First-principles data

At the r²SCAN+rVV10 level, BaAg2SiSe4 (space group I222, #23) shows a mean atomic volume of 25.8 Å³/atom.
According to DFT-r2SCAN, Li6GeO (space group R-3m, #166) has a magnetic moment of 0.00 μB/atom.
When CaTiO3 (Pnma) is measured, the formation enthalpy is -1660.6 kJ/mol, or -3.4422 eV/atom (298 K). At the r²SCAN+U level, calcium titanium oxide (space group R3c, #161) shows a formation enthalpy of -3.44 eV atom⁻¹.
As measured, V3O5 (P2/c) has a density of 4.73 g/cm³. According to r²SCAN+U, trivanadium pentoxide (space group Cc, #9) has a calculated density of 4.69 g/cm³ and an energy relative to competing phases of -21 meV atom⁻¹.
According to DFT-HSE06, Pt2HfO6 (space group P-31m, #162) has a computed smallest direct band-gap energy Eg,dir of 3.43 eV.
At the r²SCAN+U+rVV10 level, Fe3(HPO4)2(OH)5·2H2O (space group Cm) (remark: the magnetic order is undecided) shows a magnetic moment of 0.16 μB/atom.
According to DFT-r2SCAN, Ca2Pt2Zn (space group Cmmm) has a calculated density of 7.94 g/cm³, an energy relative to competing phases of 143 meV atom⁻¹, an atomization energy per atom of 4.21 eV atom⁻¹ and a total density of states (TDOS) at EF of 0.37 per eV per atom.
At the DFT-r2SCAN level, ScPdSi (space group Pnma, #62) shows a mean atomic volume of 16.5 Å³/atom.
At the DFT-PBE level, Cs2HgTe2 (space group C2/m, #12) shows a magnetic moment of 0.00 μB/atom.
At the r²SCAN+rVV10 with independent particles and HSE06's gap, at 589 nm level, La3BiS6 (space group P21/m, #11) (gap: HSE06, wavelength: 589, thickness: 500) shows a n at 589 nm of 3.20 and a birefringence (λ = 589 nm) of 0.079.
At the DFT-HSE06 level, TmCuTeS (space group P21/c, #14) (remark: 4f levels left out) shows a computed E_gap of 1.16 eV.
According to LAK, chalcopyrite zinc silicon phosphide has a magnetic moment of 0.00 μB/atom.
According to DFT-r2SCAN, ZnTiN2 (space group I-42d) has a mean atomic volume of 11.9 Å³/atom.
According to DFT-r2SCAN, BaBe3O4 (space group P-62c) has a calculated density of 4.39 g/cm³ and an atomization energy per atom of 6.04 eV atom⁻¹.
According to DFT-r2SCAN, Be2B6ON6 (space group R-3m, #166) (spin-unpolarized) has a computed E_gap of 0.00 eV.
At the DFT-r2SCAN level, Fr2PdBr4 (space group I4/mmm, #139) shows a mean atomic volume of 45.5 Å³/atom.